Calculated properties

SevenNet-0 (machine-learned potential) run on SnSi3Ge4 in R3m, -3.6% biaxial strain in the (10-10) plane, other dimensions held finished: E_strained − E_unstrained = 29.03 meV per atom, average in-plane stress (tensile positive) = -5.995 GPa
PBEsol run on Ga2AlP3 (gallium aluminum phosphide) in P3m1, +2.4% uniaxial strain along [1-100], other dimensions held finished: E_strained − E_unstrained = 5.721 meV per atom, uniaxial stress (tension positive) = 3.708 GPa
SevenNet-0 (machine-learned potential) run on ScIn2GaN4 in Cm, -1% biaxial strain in the (001) plane finished: E_strained − E_unstrained = 1.836 meV per atom, average in-plane stress (tensile positive) = -2.042 GPa
SevenNet-l3i5 (machine-learned potential) run on Re3Mn3In2C2 (rhenium manganese indium carbide) in P4mm, +0.5% biaxial strain in the (110) plane (remark: not the ground state) finished: E_strained − E_unstrained = 0.626 meV per atom, average in-plane stress (tensile positive) = 1.461 GPa
PBE+D3(BJ) run on Cu6InSn intermetallic in P4/mmm, +0.5% biaxial strain in the (001) plane (remark: doubtful) finished: E_strained − E_unstrained = 0.415 meV per atom
bond-order (force field) run on wurtzite CdTe in P63mc, +2% biaxial strain in the (11-20) plane finished: E_strained − E_unstrained = 5.326 meV per atom, average in-plane stress (tensile positive) = 1.244 GPa
PBE run on AgBiCl4 (silver bismuth chloride), freestanding sheet, +4% uniaxial strain along a shortest lattice vector finished: E_strained − E_unstrained = 5.818 meV per atom, 2D uniaxial stress σ (positive in tension) = 0.862 N/m
PBE run on SnGeBi4Te8, sheet, +2.4% biaxial strain in its plane finished: E_strained − E_unstrained = 7.987 meV per atom, mean normal membrane stress (tension positive) = 2.083 N/m